1. Ir2Ga2Al (I4/mmm): DFT-r2SCAN (remark: the magnetic order is undecided) highest magnetic moment on any atom 0.36 μ_B, volume magnetization μ$_{0M}$ 0.13 T, unsigned degree of spin polarisation at E$_{F}$ 29 %, energy gain of the FM state over the most stable alternative spin configuration 0.0 meV per magnetic atom
2. tetragonal barium hafnium tantalum oxide (Ba$_{2}$HfTaO$_{6}$) (P4/mmm): DFT-r2SCAN B$_{0}$ 182 GPa
3. Sb2Te3 (C2/m): rev-vdW-DF2 volumetric mass density 6.30 g/cc, signed distance to the hull of all other phases (positive above) 8 meV/atom; vs expt.: Sb2Te3 (trigonal, R-3m): density 6.505 g/cm³
4. Li2Cu2HgZnSnSiS8 (P2): DFT-HSE06 calculated VBM–CBM gap 2.22 eV
5. triclinic vanadium sulfide (V$_{7}$S$_{15}$) (P$\bar{1}$): r2SCAN+rVV10 (remark: the magnetic order is undecided) highest magnetic moment on any atom 1.82 μ_B, volume magnetization μ$_{0M}$ 0.37 T, unsigned degree of spin polarisation at E$_{F}$ 85 %, energy gain of the FM state over the most stable alternative spin configuration 0.0 meV per magnetic atom
6. Bi3NiGe2Sb3O18 (P321): DFT-HSE06 calculated VBM–CBM gap 2.06 eV
7. monoclinic cesium scandium hafnium telluride (CsSc$_{16}$Hf$_{6}$Te$_{36}$) (P2/m): r2SCAN+rVV10 average volume per atom 33.3 A^3/atom
8. monoclinic V$_{2}$O$_{3}$ (vanadium(III) oxide) (P2/c): DFT-r2SCAN volumetric mass density 4.92 g/cc, signed distance to the hull of all other phases (positive above) 79 meV/atom, crystal binding energy relative to isolated atoms 6.15 eV per atom; vs expt.: V2O3 (R-3c): density 4.84 g/cm³ (specific gravity), cohesive energy 6.2 eV per atom (heat of atomization of crystalline solid)
9. monoclinic Al$_{2}$ZnSiN$_{4}$ (Cm): DFT-r2SCAN average volume per atom 10.3 A^3/atom
10. orthorhombic V$_{6}$CoBa$_{7}$O$_{21}$Cl$_{4}$ (Cmcm), neutral $\mathrm{Vac_{O}}$ defect: r2SCAN+U total magnetic moment difference (cell with one vacancy minus perfect cell) -2 μ_B
11. tetragonal nickel zinc silicide (Ni$_{3}$Zn$_{2}$Si) (P4/mmm): DFT-r2SCAN net spin moment 0.00 μB per atom
12. cubic gallium aluminum oxide (GaAl$_{3}$O$_{6}$) (Ia$\bar{3}$): r2SCANh net spin moment 0.00 μB per atom